Simulation summary

* the reaction Ru(hfac)2(CO)* → Ru(hfac)2* + CO* on Ru(0001), hfac: hexafluoroacetylacetonate: harmonic transition-state theory on optB88-vdW//rev-vdW-DF2 (remark: the same calculation in rev-vdW-DF2 missed its lab check on barriers; a much lower path may exist) log10 of the forward rate constant in s⁻¹ at 200 °C -0.7, log10 of the forward rate constant in s⁻¹ at 300 °C 2.1, log10 of the forward rate constant in s⁻¹ at 400 °C 4.0, log10 of the site-normalized backward rate constant in s⁻¹ at unit coverages, 300 °C -0.8
* the reaction CH2C* → CH2* + C* on Ir(211): harmonic transition-state theory on r2SCAN+rVV10//rev-vdW-DF2 (remark: the same calculation in rev-vdW-DF2 missed its lab check on barriers) log10 of the forward rate constant in s⁻¹ at 200 °C -3.5, log10 of the forward rate constant in s⁻¹ at 300 °C -0.5, log10 of the forward rate constant in s⁻¹ at 400 °C 1.5, log10 of the site-normalized backward rate constant in s⁻¹ at unit coverages, 300 °C -2.1
* *RhH(CO)2 + *H → *Rh(CO)2 + *H2 on Rh(111): harmonic transition-state theory on rev-vdW-DF2 (remark: this method missed its lab check on barriers; the barrier may be too low, as DFT didn't follow the whole path) common logarithm of the rate constant of the forward reaction in s⁻¹ per site, at 200 °C and unit coverages 3.4, common logarithm of the rate constant of the forward reaction in s⁻¹ per site, at 300 °C and unit coverages 5.6, common logarithm of the rate constant of the forward reaction in s⁻¹ per site, at 400 °C and unit coverages 7.1, log10 of the site-normalized backward rate constant in s⁻¹ at unit coverages, 300 °C 8.5
* reaction Mo((CH3)3CN)2(N(CH3)2)2* → Mo(CH3C(CH2)(CH3)N)((CH3)3CN)(N(CH3)2)2* + H* on Si-terminated Mo3Si(110): harmonic transition-state theory on optB88-vdW//rev-vdW-DF2 (remark: the same calculation in rev-vdW-DF2 missed its lab check on barriers) log10 of the forward rate constant in s⁻¹ at 200 °C -3.2, log10 of the forward rate constant in s⁻¹ at 300 °C -0.3, log10 of the forward rate constant in s⁻¹ at 400 °C 1.7, log10 of the site-normalized backward rate constant in s⁻¹ at unit coverages, 300 °C -1.0, log10 γ at 300 °C, γ = reaction probability per gas-surface collision 0.0
* dissociation of adsorbed HN(CH3)2 into adsorbed N(CH3)2 and H on Mo(321): harmonic transition-state theory on optB88-vdW//rev-vdW-DF2 (remark: the same calculation in rev-vdW-DF2 missed its lab check on barriers) log10 of the forward rate constant in s⁻¹ at 200 °C 7.1, log10 of the forward rate constant in s⁻¹ at 300 °C 8.1, log10 of the forward rate constant in s⁻¹ at 400 °C 8.8, log10 of the site-normalized backward rate constant in s⁻¹ at unit coverages, 300 °C -3.5, log10 γ at 300 °C, γ = reaction probability per gas-surface collision 0.0
* the reaction Al(CH3CH(CH2)CH3)(Cp)* → Al(CH3CH(CH2)CH3)* + (Cp)* on Al-terminated Al3Ti(110): harmonic transition-state theory on optB88-vdW//rev-vdW-DF2 (remark: the same calculation in rev-vdW-DF2 missed its lab check on barriers; the saddle has no imaginary mode on a rigid slab) log10 of the forward rate constant in s⁻¹ at 200 °C 10.2, log10 of the forward rate constant in s⁻¹ at 300 °C 10.6, log10 of the forward rate constant in s⁻¹ at 400 °C 10.9, log10 of the site-normalized backward rate constant in s⁻¹ at unit coverages, 300 °C 9.2
* decomposition of adsorbed Si(CH3)3 to adsorbed Si(CH3)2 and adsorbed CH3 on Al-terminated θ-CuAl2(001): harmonic transition-state theory on r2SCAN+rVV10//rev-vdW-DF2 (remark: the same calculation in rev-vdW-DF2 missed its lab check on barriers) log10 of the forward rate constant in s⁻¹ at 200 °C 2.5, log10 of the forward rate constant in s⁻¹ at 300 °C 4.2, log10 of the forward rate constant in s⁻¹ at 400 °C 5.5, log10 of the site-normalized backward rate constant in s⁻¹ at unit coverages, 300 °C 2.2
* reaction NbCp2* + H* → Nb(Cp)* + CpH* on Si-terminated NbSi2(10-12): harmonic transition-state theory on rev-vdW-DF2 (remark: this method missed its lab check on barriers; a lower path, on which other bonds change too, may exist; the barrier may be far too high, as the path may not begin at the reactant's lowest pose; only an estimate, as no saddle converged) common logarithm of the rate constant of the forward reaction in s⁻¹ per site, at 200 °C and unit coverages -2.8, common logarithm of the rate constant of the forward reaction in s⁻¹ per site, at 300 °C and unit coverages 0.0, common logarithm of the rate constant of the forward reaction in s⁻¹ per site, at 400 °C and unit coverages 2.0, log10 of the site-normalized backward rate constant in s⁻¹ at unit coverages, 300 °C -8.9